Simulation summary

crystal; case; method; Φ(θ = 0.9 nm⁻²) [eV]; adsorbate Bader charge, averaged over the adlayer, at 0.9 adsorbates/nm² [e]; Φ(θ = 3.7 nm⁻²) [eV]; adsorbate Bader charge, averaged over the adlayer, at 3.7 adsorbates/nm² [e]; Φ(θ = 5.5 nm⁻²) [eV]; adsorbate Bader charge, averaged over the adlayer, at 5.5 adsorbates/nm² [e]
an adlayer of OH on Ir(211); 1.09 nm² cell; rev-vdW-DF2; 5.41; -0.41; 5.11; -0.41; 5.73; -0.37